Formula & System & Method & Remark & Binding energy E$_b$ of the phosphorus 2p3/2 level with respect to the vacuum level on a scale anchored to one measured peak [eV] & P 2p3/2 XPS peak shift in binding energy, referenced to P with 3 bonded H neighbours in PH$_3$ vapour [eV] \\
\hline
gaseous tetrakis(trifluorophosphine)platinum (Pt(PF3)4) & P atom (bonded to 3 F and Pt; one of 4 alike), isolated molecule & PBEsol ΔSCF on r2SCAN+rVV10 geometries & its lab check passed, but lacked some of these elements & 140.93 & 3.89 \\